Computed values

Calculations on the alpha-quartz O2Si(0001) surface (9.1-Å-thick slab) with HSE yield an E_vac − E_CBM of 4.1 eV. Measurements on O2Si (amorphous) find an electron affinity of 0.9 eV (298 K). With r²SCAN, we obtain for the HfO2(001) surface [Pbca] (10.1-Å-thick slab) an ionization energy of 7.5 eV.